Calculated properties

When normal Ge-Ge bond near the interface between Ge(001) and GeO₂ (1.1 Å into the Ge from interface 1, total charge 0, reaction: Ge-Ge + H2O → Ge-OH + H-Ge) is calculated with r2SCAN+rVV10 (remark: one path at one site in one model; an end point may not be fully relaxed; not checked against measurements), the energy change from the isolated neutral site and gaseous H₂O to the initial state is -0.38 eV, the energy at the top of the minimum-energy path relative to the unreacted neutral site and isolated H₂O is 2.11 eV and the energy of the final state with respect to the neutral site plus free H₂O is 1.14 eV.
When the gas-phase DI process e⁻ + Zn(GeH₃)Cl → 2e⁻ + ZnCl⁺ + GeH₃ is calculated with PBE0-D3(BJ)//ωB97X-D3(BJ) (remark: not checked against measurements), the E_th (thermochemical, 0 K) is 11.89 eV.
When the reaction Hf(NEtMe)4 → Hf(NEtMe)3* + NEtMe* (Hf(NEtMe)4 = tetrakis(ethylmethylamido)hafnium) at a full inhibitor layer of bis(dimethylamino)dimethylsilane (bound by SiMe2(NMe2)2 → SiC4H12N* + C2H6N*; 1.3 per nm²) on clean (110) facet of W (supercell area of 1.48 nm²) is calculated with r2SCAN+rVV10 (remark: not checked against measurements; an unconfirmed saddle; the inhibitors move aside, over an unknown barrier; the top may be a constrained point on the way into the layer), the E_TS − E(separated reactants) is 1.69 eV, the activation barrier from the adsorbed state is 2.53 eV and the TS energy on the inhibited surface relative to that on the uninhibited surface, each at its best site is 4.96 eV.
When the gas-phase dissociative electron attachment e⁻ + ZrCp(OH)3 → Zr(OH)3 + Cp⁻ is calculated with B2GP-PLYP-D3(BJ)//ωB97X-D3(BJ) (remark: not checked against measurements), the E_th (thermochemical, 0 K) is 2.22 eV.
We ran PBE0-D3(BJ)/SMD//B3LYP-D4 with 12 explicit outer waters on the aqueous equilibrium [CdCl(H2O)5]⁺ + Cl⁻ ⇌ [CdCl2(H2O)4] + H2O (remark: the same calculation in ωB97M-V/SMD missed its lab check; the method's mean absolute error on like measurements is 2.2 log units) and found that its log K for binding at 25 °C is -2.1.
We ran ωB97M-V//ωB97X-D3(BJ) on the gas-phase dissociation TiCp(NH2)3⁻ → Ti(NH2)3⁻ + Cp (remark: not checked against measurements; a ground state's spin is unsure; spin-contaminated) and found that its 0 K dissociation energy is 3.74 eV.
When W at the Σ7 (0001) twist grain boundary in hcp Ru (substituting on the most open Ru site, one solute atom per 1.33 nm²) is calculated with DFT-r2SCAN (remark: this method missed its lab check), the impurity segregation energy with respect to the substitutional position in bulk Ru (negative = attractive) is -0.08 eV.
When HfCl4 adsorbed on a full inhibitor layer of trimethoxy(phenyl)silane (bound by SiPh(OMe)3 + H* → SiC8H11O2* + CH4O; 2.5 per nm²), less one molecule per cell, on amorphous HfO₂ with 6.7 OH per 100 Å² of surface (supercell area of 1.19 nm²) is calculated with r2SCAN+rVV10 (remark: not checked against measurements; includes a rearrangement of the surface; one patch of a glass that a learned potential made; the reference layer relaxed to a lower form), the molecular ΔE_ads (negative for binding) is -2.51 eV.
When Ga-doped 4H-SiC (P6₃mc, 1.3×10²¹ cm⁻³, 2.78% of C sites substituted) (r2SCAN cell dimensions of the dopant-free crystal, periodic neutral dopants, h site 4-fold coordinated by Si, local point group 3m, spin-orbit effects excluded) is calculated with DFT-r2SCAN (remark: not checked against measurements; another form is close in energy, and other methods may prefer it; the valence band edge is ill-defined), the ΔE on doping, lowest split VBM level (majority spin) is -0.191 eV, the spectral wt. (lowest VB-edge sublevel, maj. spin) is 75 %, the energy shift on doping of the second-lowest component of the split valence band maximum in the majority-spin channel is 1.280 eV and the spectral weight of the second-lowest-energy component of the split valence band maximum in the majority-spin channel is 19 %.
We ran r2SCAN + dilute-defect thermodynamics on NiSi (space group Pnma) (0.2 atomic percent excess silicon) (remark: this method missed its lab check on diffusion in compounds; a lower path may exist) and found that its Q_eff (E_f + E_m) for diffusion via Ni vacancies, ∥ a, 300 °C is 2.67 eV, its Arrhenius activation energy of D_a for the Ni antisite-vacancy pair at 300 °C, including defect formation and migration is 8.38 eV and its Arrhenius activation energy of D_a for the Si antisite-vacancy pair at 300 °C, including defect formation and migration is 2.23 eV.
We ran HSE06-D3(BJ)//r2SCAN+rVV10 on the etch step *GaCl2 + *N + HF(g) + H2O(g) → *GaCl2-F + *N-H + H2O(g) (HF splitting its H-F bond over GaCl2 and N, with H2O as the proton's relay) on GaN(0001), with three Cl for every four top Ga atoms (1.05 nm² cell) (remark: not checked against measurements; other bonds change too; the polar slab has an unscreened field) and found that its E_coads of both molecules before reaction (negative if bound) is -1.51 eV.
When the Mn–Br pair (neutral atoms, isolated) (lowest unrestricted SCF solution located) is calculated with scalar-relativistic r2SCAN, the number of unpaired electrons (n_α − n_β) at r = 0.25 Å is 2, the number of unpaired electrons (n_α − n_β) at r = 0.3 Å is 2, the number of unpaired electrons (n_α − n_β) at r = 0.35 Å is 2, the number of unpaired electrons (n_α − n_β) at r = 0.4 Å is 2, the number of unpaired electrons (n_α − n_β) at r = 0.45 Å is 2 and the number of unpaired electrons (n_α − n_β) at r = 0.5 Å is 2.
When the reaction CF₃CF₂CH₃⁺(g) → C₂F₅(g) + CH₃⁺(g) (parent molecule: 1,1,1,2,2-pentafluoropropane) is calculated with ωB97M-V//ωB97X-D3(BJ) (remark: not checked against measurements), the 0 K dissociation energy is 2.61 eV.
We ran ωB97M-V/C-PCM//B3LYP-D4 on H₃PO₄-assisted hydrolysis of the Si–O bond in the SiO₂ cluster model Si(OSiH₃)₂Cl-OSiH₃ in aqueous solution (microsolvated by 3 extra waters, 1 mol/L etchant, associative route, not the most favorable path found) (remark: this method missed its lab check; a structure keeps a stray imaginary mode) and found that its Gibbs free energy of activation ΔG‡ at 25 °C for the greatest climb from the reactants or any previously reached minimum is 82.3 kJ mol⁻¹.
When the gas-phase ion-pair formation e⁻ + Hf(NMe2) → Hf⁺ + NMe2⁻ + e⁻ is calculated with ωB97M-V//ωB97X-D3(BJ) (remark: not checked against measurements; spin-contaminated; an atom's spin-orbit lowering may be too small), the E_th (thermochemical, 0 K) is 9.86 eV.
When an O atom (bonded to 3 In and 1 Zn; 3.58 Å from the defect) at interstitial H (charge +1; as a hydroxyl; nearest metals Zn at 2.3 Å, Zn at 2.3 Å, Zn at 2.7 Å, Zn at 2.7 Å and Ga at 2.8 Å) in In-Ga-Zn oxide (amorphous, 2:1:3 metal atomic ratio) is calculated with DFT-r2SCAN (remark: not checked against measurements; a learned potential made the glass; without the cell's charged background, about 0.2 eV higher per unit of positive charge; with the core hole its sign may differ), the O 1s BE shift (initial state only) vs. mean O BE of the defect-free film is 0.57 eV and the ΔE_B(O 1s, initial state) with respect to the same site in the defect-free cell is 0.68 eV.
When the reaction Si-O + H2O → Si-OH + H-O of one molecule with one Si-O bond in 7 at.% F-doped silica glass (SiOF) modeled as Si₃₆F₈O₆₈ (initial state with the molecule next to one representative site: d(Si–O) = 1.62 Å, ∠Si–O–Si = 150°, attacked Si neighbors 4 O, leaving O neighbors 2 Si) is calculated with r2SCAN+rVV10 (remark: the glass is a bond-switching model), the Bader charge on the attacked Si atom is 3.28 e, the Bader effective charge of the departing O atom is -1.64 e, the q_Bader(O of the molecule) is -1.25 e and the Bader effective charge of the H atom that undergoes transfer is 0.61 e.
We ran HSE06 on r2SCAN geometries on an O atom (bonded to 1 In and 2 Ga at 1.83 to 2.10 Å) in amorphous InGaZnO₄ (defect-free, melt-quenched sample 4) (remark: such values missed their lab check; a learned potential made the glass) and found that its oxygen-17 quadrupolar coupling C_Q is 5.06 MHz.
When a B-for-Al substitution adjacent to H in an interstitial position in AlN (charge +1, Cs symmetry, local vibrational mode: the 2nd highest of 3) is calculated with DFT-r2SCAN, the KE(defect B)/KE(mode) is 0.54, the fraction of the mode's kinetic energy on an N atom 1.53 Å from the defect's B (largest fraction among 3 such atoms) is 0.11, the proportion of the vibrational mode's kinetic energy carried by an N neighbour 1.53 Å away from the B of the defect (2nd greatest share of 3 such neighbours) is 0.08, the KE(defect H)/KE(mode) is 0.05, the fractional contribution to the mode's kinetic energy from the 3rd largest contributor of 3 nitrogen atoms 1.53 Å from the defect's boron is 0.03 and the angle between the c axis and the displacement of the defect B atom is 45 degrees.
We ran PBEsol (partly with r2SCAN force constants) + T-matrix and Boltzmann transport on a Sb-for-P substitution in zinc-blende AlP (space group F4̄3m) (defect conc. 1E20/cm³, charge 0) (remark: the same calculation in r2SCAN missed its lab check) and found that its lattice thermal conductivity κ_L at room temperature in the mass-only approximation for defect scattering is 39.6 W/m-K and its phonon thermal conductivity at room temperature with defect-induced force-constant changes but no mass difference is 71.0 W/m-K.
We ran harmonic transition-state theory on RPBE//rev-vdW-DF2 on the reaction RuH* → Ru* + H* on Ru/Si-terminated CsCl-type RuSi(110) and found that its base-10 logarithm of the forward reaction rate constant in s⁻¹ at 200 °C is 8.6, its base-10 logarithm of the forward reaction rate constant in s⁻¹ at 300 °C is 9.4, its base-10 logarithm of the forward reaction rate constant in s⁻¹ at 400 °C is 9.9 and its log10 k_b (s⁻¹ per site, unit coverages) at 300 °C is 11.0.
When an extra Cu atom in amorphous TiSi2O6 (charge +1, Fermi level at mid-gap, mean over cells' lowest sites) is calculated with DD-PBE0 on r2SCAN geometries (remark: not checked against measurements; a learned potential made the glass), the formation energy with μ_Cu set to the energy of an isolated Cu atom is -3.36 eV.
When the removal of one surface atom as Ti(g) on TiN (100) surface, bare before adsorption, with 5.6 × 10¹⁴ O atoms/cm² adsorbed (cell area 0.71 nm²) is calculated with rev-vdW-DF2//r2SCAN+rVV10 (remark: not checked against measurements; a rebuilt layer, which a real surface needn't reach; an upper bound), the removal energy of the most easily removed site found, with surface species providing any ligands is 12.06 eV.
When the gas-phase ion-pair formation e⁻ + Si(iBu)F3 → Si(iBu)F2⁺ + F⁻ + e⁻ is calculated with ωB97M-V//ωB97X-D3(BJ) (remark: not checked against measurements), the E_th (thermochemical, 0 K) is 10.63 eV.
We ran rev-vdW-DF2 on IrF(ads) → Ir(ads) + F(ads) on O-covered Ir(211) (11.0 O atoms/nm²) (A = 1.09 nm²) (remark: this method missed its lab check on clean surfaces' barriers; the layer rearranges into a higher form than its reference, and a lower one may exist; an adsorbed state may be short-lived; the barrier may be too high, as the path starts above the reactants' lowest state; the search may have missed a lower arrangement of the layer) and found that its reverse E_a relative to isolated adsorbed products is 0.35 eV.
We ran DFT-r2SCAN on an In atom (neighbours O at 2.08, 2.12, 2.19, 2.21, 2.37 and 2.61 Å; nearest metal Zn at 2.96 Å; 5.15 Å from the defect) at an O vacancy (charge +1; the missing O was bonded to 3 In and 1 Zn; nearest metals In at 2.1 Å, In at 2.5 Å, Zn at 2.6 Å, In at 2.9 Å and Zn at 3.4 Å) in amorphous In-Zn-O with In:Zn = 1:1 (remark: a learned potential made the glass; it may ionize in a larger cell; this form is never the stable one in HSE06) and found that its integrated s spin density within the atom's PAW sphere is 0.006 electrons, its p contribution to the atom's net spin in its projector augmented-wave (PAW) sphere is 0.004 electrons and its d-projected spin population within the atomic PAW sphere is 0.001 electrons.
We ran HSE06-D3(BJ)//r2SCAN+rVV10 on the reaction Ge-H* + BCl3 → Ge-BCl2* + HCl (ligand exchange on a hydrogen-ended surface) on dimerized Ge(100)-(2×1), θ(H) = 1 ML, one H on every dimer atom (surface supercell of 1.28 nm²) (remark: not checked against measurements) and found that its adsorption energy before reaction (negative if bound) is -0.42 eV, its E(separated products) − E(separated reactants) is 0.37 eV, its ΔE_rxn from the separated reactants to the adsorbed products, prior to desorption is 0.14 eV and its desorption energy of the gaseous product is 0.22 eV.
When an isolated pair of neutral Li and F atoms (lowest electronic state found, head-on collision, by centre-of-mass energy) is calculated with scalar-relativistic MP2 (remark: not checked against measurements; less sure, as one determinant describes the pair poorly), the r_min(E = 1000 eV) is 0.1642 Å and the r_min(E = 3000 eV) is 0.0810 Å.
We ran collision theory for hard spheres 5 Å across on the gas-phase ligand exchange Ga(C2H5)3 + BH3 → GaH(C2H5)2 + BH2CH2CH3 (remark: not checked against measurements; no saddle was found, and the real rate may be far lower) and found that its base-10 logarithm of an upper limit to the limiting high-pressure rate constant k_∞ in cm³ molecule⁻¹ s⁻¹ at 100 °C is -9.2, its base-10 logarithm of an upper limit to the limiting high-pressure rate constant k_∞ in cm³ molecule⁻¹ s⁻¹ at 200 °C is -9.2, its base-10 logarithm of an upper limit to the limiting high-pressure rate constant k_∞ in cm³ molecule⁻¹ s⁻¹ at 300 °C is -9.1 and its base-10 logarithm of an upper limit to the limiting high-pressure rate constant k_∞ in cm³ molecule⁻¹ s⁻¹ at 400 °C is -9.1.
We ran scalar-relativistic MP2 on the Ca–Zr pair (neutral atoms, isolated) (energies in the center-of-mass system, collision at zero impact parameter, lowest state found) (remark: not checked against measurements; less sure, as one determinant describes the pair poorly) and found that its r_min(E = 1 eV) is 2.338 Å.
When the gas-phase dissociation hmds → (CH3)2SiNSi(CH3)3 + CH3 (parent molecule: bis(trimethylsilyl)aminyl radical) is calculated with B2GP-PLYP-D3(BJ)//ωB97X-D3(BJ) (remark: not checked against measurements), the bond dissociation energy D_0 is 1.46 eV.
We ran DFT-HSE06 on a Co-for-Si substitution in 4H-SiC (4H polytype, charge 0, spin 1/2, on the hexagonal site of Si, about Cs symmetry, nucleus: C with 3 Si at 1.85 Å and 1 Co at 1.96 Å, 1.96 Å from the atom with the most spin) (remark: may be spin-contaminated) and found that its smallest-magnitude principal component of the carbon-13 HFC tensor is 22.7 MHz, its A(¹³C) principal value (second largest in magnitude) is 22.9 MHz, its largest-magnitude principal component of the carbon-13 HFC tensor is 55.2 MHz and its core contribution to A_iso(¹³C) is -5.72 MHz.